Compound & Symmetry & Method & Remark & Bulk over shear modulus & Longitudinal sound speed [km/s] & Transverse sound speed [km/s] & Mean sound speed [km/s] & Debye temperature [K] & Minimum lattice thermal conductivity [W/(m K)] & lab value \\
\hline
strontia & P6$_3$/mmc, #194 & r²SCAN & - & 2.91 & 5.09 & 2.47 & 2.78 & 303 & 0.75 & SrO (rock salt, Fm-3m): longitudinal speed of sound 5.674 km/s (single crystal, 300 K, Hill average from single-crystal constants, ultrasonic pulse), transverse speed of sound 3.423 km/s (single crystal, 298 K, Hill average from single-crystal constants, ultrasonic pulse), Debye temperature 438.5 K (296 K, from elastic constants, Hill average of single-crystal elastic constants, ultrasonic pulse) \\
MgIr$_4$Zn$_8$ intermetallic & I4/mmm, #139 & r²SCAN & metallic, and in good metals electrons carry most of the heat & 2.43 & 4.41 & 2.27 & 2.55 & 304 & 0.80 & - \\
calcium yttrium vanadium oxide CaY$_2$VO$_6$ & P1, #1 & r2SCAN+U & - & 2.17 & 6.84 & 3.66 & 4.08 & 517 & 1.4 & - \\
zinc hafnium nitride ZnHfN$_2$ & I$\bar{4}$2d, #122 & r²SCAN & - & 2.93 & 5.17 & 2.50 & 2.81 & 352 & 1.0 & - \\
BaAg$_2$SnTeS$_3$ & P1, #1 & r2SCAN+rVV10 & - & 2.28 & 3.06 & 1.61 & 1.80 & 179 & 0.39 & - \\
NbSb3O8 & Pc & r²SCAN & - & 1.40 & 5.40 & 3.26 & 3.61 & 453 & 1.2 & - \\
CoFe2Se4 & Cm & r²SCAN & metallic, and in good metals electrons carry most of the heat & 1.86 & 4.19 & 2.35 & 2.61 & 297 & 0.72 & - \\
platinum vanadium sulfide Pt$_2$VS$_6$ & P$\bar{1}$, #2 & r2SCAN+rVV10 & - & 1.91 & 3.51 & 1.95 & 2.17 & 240 & 0.57 & - \\
tin ruthenium selenide SnRuSe & P2$_1$/c, #14 & r²SCAN & metallic, and in good metals electrons carry most of the heat & 2.78 & 4.48 & 2.21 & 2.48 & 271 & 0.67 & - \\
LaNiPdGa intermetallic & R3m, #160 & r²SCAN & metallic, and in good metals electrons carry most of the heat & 3.15 & 4.03 & 1.90 & 2.14 & 237 & 0.60 & - \\
WRh$_6$Pt intermetallic & C2/m, #12 & r²SCAN & metallic, and in good metals electrons carry most of the heat & 1.95 & 5.75 & 3.17 & 3.54 & 435 & 1.2 & - \\
C$_{16}$H$_{16}$CuN$_2$O$_5$ & P$\bar{1}$, #2 & r2SCAN+rVV10 & - & 2.41 & 3.71 & 1.92 & 2.15 & 304 & 0.95 & - \\
silver manganese tantalum sulfide AgMnTaS$_4$ & Imma, #74 & r²SCAN & metallic, and in good metals electrons carry most of the heat & 3.53 & 4.17 & 1.89 & 2.13 & 232 & 0.59 & - \\
zirconium nitride Zr$_4$N & Cmce, #64 & r²SCAN & metallic, and in good metals electrons carry most of the heat & 1.86 & 5.61 & 3.14 & 3.50 & 387 & 0.91 & - \\
platinum tin telluride PtSnTe & Pca2$_1$, #29 & r²SCAN & - & 1.76 & 4.22 & 2.40 & 2.67 & 278 & 0.61 & - \\
C$_6$H$_9$ClCuN$_2$O$_4$ & P$\bar{1}$, #2 & r2SCAN+rVV10 & - & 2.04 & 4.20 & 2.29 & 2.55 & 361 & 1.1 & - \\
lanthanum palladium fluoride LaPd$_2$F$_{11}$ & I4/mcm, #140 & r²SCAN & - & 2.29 & 5.21 & 2.74 & 3.06 & 372 & 0.99 & - \\
tungsten sulfoselenide & P$\bar{6}$m2, #187 & r2SCAN+rVV10 & - & 1.38 & 3.62 & 2.20 & 2.43 & 269 & 0.62 & - \\
MgPd$_4$Zn$_8$ intermetallic & I4/mmm, #139 & r²SCAN & metallic, and in good metals electrons carry most of the heat & 3.00 & 4.45 & 2.14 & 2.40 & 287 & 0.78 & - \\
copper iron sulfide Cu$_3$FeS$_4$ & P$\bar{4}$3m, #215 & r²SCAN & metallic, and in good metals electrons carry most of the heat & 1.89 & 4.26 & 2.37 & 2.64 & 295 & 0.71 & - \\
CrCo$_5$Al$_6$ intermetallic & Cmmm, #65 & r²SCAN & metallic, and in good metals electrons carry most of the heat & 1.35 & 7.32 & 4.47 & 4.94 & 645 & 1.7 & - \\
yttrium silver tungsten oxide YAgW$_2$O$_8$ & P2/c, #13 & r²SCAN & - & 2.90 & 4.54 & 2.20 & 2.48 & 316 & 0.91 & - \\
C$_{10}$H$_{14}$CuN$_4$O$_{12}$ & P$\bar{1}$, #2 & r2SCAN+rVV10 & - & 2.56 & 4.41 & 2.23 & 2.50 & 358 & 1.1 & - \\
TiNbZnIn & Pmmm & r²SCAN & metallic, and in good metals electrons carry most of the heat & 2.07 & 5.24 & 2.84 & 3.17 & 365 & 0.91 & - \\
Sr2AuBi & Fm-3m & r2SCAN+rVV10 & - & 1.73 & 3.04 & 1.74 & 1.93 & 183 & 0.37 & - \\
6H-ZnS & P63mc & r²SCAN & - & 2.20 & 5.52 & 2.94 & 3.28 & 363 & 0.87 & ZnS (cubic, F-43m): Debye temperature 315 K (300 K); ZnS (sphalerite, F-43m): longitudinal speed of sound 5.38 km/s (isotropic polycrystal average), transverse speed of sound 2.56 km/s (mean value for mineral) \\
Ru2TeSe3 & Pm & r2SCAN+rVV10 & metallic, and in good metals electrons carry most of the heat & 1.59 & 3.45 & 2.02 & 2.24 & 241 & 0.55 & - \\
Cd$_2$(SO$_4$)(OH)$_2$ & C2/c, #15 & r²SCAN & - & 2.85 & 4.87 & 2.38 & 2.68 & 350 & 1.0 & - \\
Ag$_2$GeS$_3$ & P2$_1$/c, #14 & r²SCAN & - & 3.00 & 3.44 & 1.65 & 1.86 & 197 & 0.47 & - \\
V$_3$IrPt$_2$ intermetallic & P4/mmm, #123 & r²SCAN & metallic, and in good metals electrons carry most of the heat & 1.75 & 5.36 & 3.05 & 3.39 & 419 & 1.1 & - \\
SrCaAg$_2$Zn$_2$ intermetallic & P$\bar{3}$m1, #164 & r²SCAN & metallic, and in good metals electrons carry most of the heat & 2.73 & 3.51 & 1.74 & 1.96 & 201 & 0.47 & - \\
ScCu$_2$Ag intermetallic & Fm$\bar{3}$m, #225 & r²SCAN & metallic, and in good metals electrons carry most of the heat & 4.35 & 4.41 & 1.85 & 2.09 & 251 & 0.73 & - \\